{"formula": "SrZnTeO₅", "sg": "C2/c", "xc": "r2SCAN meta-GGA", "average net Bader charge per Sr atom [e]": 1.67, "average net Bader charge per Zn atom [e]": 1.35, "average net Bader charge per Te atom [e]": 3.47, "average net Bader charge per O atom [e]": -1.30}
{"formula": "Nb4GeB2P", "sg": "P-6m2", "xc": "r2SCAN meta-GGA", "average net Bader charge per Nb atom [e]": 1.30, "average net Bader charge per Ge atom [e]": -0.84, "average net Bader charge per B atom [e]": -1.57, "average net Bader charge per P atom [e]": -1.22}
{"formula": "SrPt₂ZnGa₂", "sg": "P3̄m1", "xc": "r2SCAN meta-GGA", "average net Bader charge per Sr atom [e]": 1.44, "average net Bader charge per Pt atom [e]": -1.35, "average net Bader charge per Zn atom [e]": 0.49, "average net Bader charge per Ga atom [e]": 0.38}
{"formula": "La₃Pd₇B₂", "sg": "R3̄m", "xc": "r2SCAN meta-GGA", "average net Bader charge per La atom [e]": 1.39, "average net Bader charge per Pd atom [e]": -0.60, "average net Bader charge per B atom [e]": 0.03}
{"formula": "Ge₅As₂Te₈", "sg": "P3̄m1", "xc": "r2SCAN+rVV10", "average net Bader charge per Ge atom [e]": 0.42, "average net Bader charge per As atom [e]": 0.19, "average net Bader charge per Te atom [e]": -0.31}
{"formula": "La₄YMg", "sg": "P4/mmm", "xc": "r2SCAN meta-GGA", "average net Bader charge per La atom [e]": 0.16, "average net Bader charge per Y atom [e]": -0.03, "average net Bader charge per Mg atom [e]": -0.59}
{"formula": "NaW₂O₂Br₆", "sg": "Imm2", "xc": "r2SCAN+U+rVV10", "average net Bader charge per Na atom [e]": 0.89, "average net Bader charge per W atom [e]": 2.25, "average net Bader charge per O atom [e]": -1.12, "average net Bader charge per Br atom [e]": -0.53}
{"formula": "PaRuIn", "sg": "C2/m", "xc": "r2SCAN meta-GGA", "average net Bader charge per Pa atom [e]": 1.33, "average net Bader charge per Ru atom [e]": -1.13, "average net Bader charge per In atom [e]": -0.21}
{"formula": "Ba₆AuP₃", "sg": "P2₁/m", "xc": "r2SCAN+rVV10", "average net Bader charge per Ba atom [e]": 1.22, "average net Bader charge per Au atom [e]": -1.56, "average net Bader charge per P atom [e]": -1.92}
{"formula": "Zr₂V₂Ru", "sg": "I4/mmm", "xc": "r2SCAN meta-GGA", "average net Bader charge per Zr atom [e]": 1.18, "average net Bader charge per V atom [e]": -0.28, "average net Bader charge per Ru atom [e]": -1.78}
{"formula": "Na3Ce3TiS8", "sg": "R-3m", "xc": "r2SCAN meta-GGA", "average net Bader charge per Na atom [e]": 0.87, "average net Bader charge per Ce atom [e]": 1.88, "average net Bader charge per Ti atom [e]": 1.91, "average net Bader charge per S atom [e]": -1.27}
{"formula": "Na₃U₂PuN₆", "sg": "C2/m", "xc": "r2SCAN meta-GGA", "average net Bader charge per Na atom [e]": 0.84, "average net Bader charge per U atom [e]": 2.40, "average net Bader charge per Pu atom [e]": 2.04, "average net Bader charge per N atom [e]": -1.56}
{"formula": "C₉H₁₃ClN₂O₆", "sg": "P2₁", "xc": "r2SCAN+rVV10", "average net Bader charge per C atom [e]": 0.31, "average net Bader charge per H atom [e]": 0.35, "average net Bader charge per O atom [e]": -0.98, "average net Bader charge per N atom [e]": -0.39, "average net Bader charge per Cl atom [e]": -0.75}
{"formula": "CoNbO₄", "sg": "C2/m", "xc": "r2SCAN+U", "average net Bader charge per Co atom [e]": 1.59, "average net Bader charge per Nb atom [e]": 2.83, "average net Bader charge per O atom [e]": -1.10}
{"formula": "BaAuSb", "sg": "P6̄m2", "xc": "r2SCAN+rVV10", "average net Bader charge per Ba atom [e]": 1.36, "average net Bader charge per Au atom [e]": -0.84, "average net Bader charge per Sb atom [e]": -0.52}
{"formula": "BaNi", "sg": "P6₃/mmc", "xc": "r2SCAN+rVV10", "average net Bader charge per Ba atom [e]": 0.75, "average net Bader charge per Ni atom [e]": -0.73}
{"formula": "NaTaS6", "sg": "Cc", "xc": "r2SCAN meta-GGA", "average net Bader charge per Na atom [e]": 0.88, "average net Bader charge per Ta atom [e]": 2.08, "average net Bader charge per S atom [e]": -0.49}
{"formula": "SnP", "sg": "P4/mmm", "xc": "r2SCAN meta-GGA", "average net Bader charge per Sn atom [e]": 0.61, "average net Bader charge per P atom [e]": -0.61}
{"formula": "CaPd(CO₃)₂", "sg": "R3̄", "xc": "r2SCAN meta-GGA", "average net Bader charge per Ca atom [e]": 1.67, "average net Bader charge per Pd atom [e]": 1.19, "average net Bader charge per C atom [e]": 2.37, "average net Bader charge per O atom [e]": -1.27}
{"formula": "Rb₂La₂PaSe₆", "sg": "C2/m", "xc": "r2SCAN+rVV10", "average net Bader charge per Rb atom [e]": 0.81, "average net Bader charge per La atom [e]": 1.85, "average net Bader charge per Pa atom [e]": 2.12, "average net Bader charge per Se atom [e]": -1.24}
{"formula": "Sr₄Ag₂Ga", "sg": "R3̄m", "xc": "r2SCAN meta-GGA", "average net Bader charge per Sr atom [e]": 1.23, "average net Bader charge per Ag atom [e]": -1.67, "average net Bader charge per Ga atom [e]": -1.59}
{"formula": "K3SbI6", "sg": "P21/c", "xc": "r2SCAN+rVV10", "average net Bader charge per K atom [e]": 0.83, "average net Bader charge per Sb atom [e]": 1.10, "average net Bader charge per I atom [e]": -0.60}
{"formula": "Y₅Si₂Bi", "sg": "I4/mcm", "xc": "r2SCAN meta-GGA", "average net Bader charge per Y atom [e]": 1.37, "average net Bader charge per Si atom [e]": -2.25, "average net Bader charge per Bi atom [e]": -2.11}
{"formula": "Sc₄Pd₂AgZn", "sg": "R3̄m", "xc": "r2SCAN meta-GGA", "average net Bader charge per Sc atom [e]": 1.56, "average net Bader charge per Pd atom [e]": -1.87, "average net Bader charge per Ag atom [e]": -1.34, "average net Bader charge per Zn atom [e]": -1.14}